hybrid DFT (HSE06) predicts that the PdBiAs (001) surface in P2_13, #198 (6.3 Å thick film) has a WF of 4.4 eV.

optB88-vdW predicts that the (100) surface of PtSbSe in Pmn21 (10.2 Å film) has a WF of 4.8 eV.